Q: What does HISS give for substitutional Al on the Ga site plus added F near the a-SiO2/a-InGaZnO4 heterointerface (interface model 2) (2.3 Å into the amorphous InGaZnO4 from interface 1) (remark: one site in one model; the passivant doesn't stay bonded at the defect; its depth differs with its charge; not checked against measurements)?
A: The binding energy (positive if bound) relative to a free F atom (Fermi level at mid-gap of amorphous InGaZnO4) is 2.57 eV and the binding energy (positive if bound) relative to a free F atom (Fermi level at the CBM of amorphous InGaZnO4) is 4.35 eV.